Computed values

We ran rev-vdW-DF2 on O<sub>2</sub> on unpassivated NiAl(110) (coverage 1.08 per nm², reacted: split into 2 × O (on Al and Ni), 1 O-O bond opened) and found that its shortest bond length between an O atom of the adsorbate and an Al atom of the surface is 1.81 Å.